formula & symmetry & system & theory & remark & result \\
\hline
FeCoPt6Cu8 & P-1, No. 2 & - & PBEsol & - & density of states within about 0.4 eV of the Fermi energy 0.638 states/eV per atom; spin polarization near the Fermi level -37.39 %; largest on-site spin moment 2.930 μB; energy of mixing ΔE_mix (reference states: CoPt3Cu4 and FePt3Cu4, both in space group C2/m) -3.817 meV per atom \\
CuAsF5 & C2/c, No. 15 & 2D sheet, number of layers: 2 & r2SCAN+D4 & not the ground state & directional harmonic mean hole mass ⟨1/mh*⟩⁻¹ 1.440 m0; largest on-site spin moment 0.785 μB \\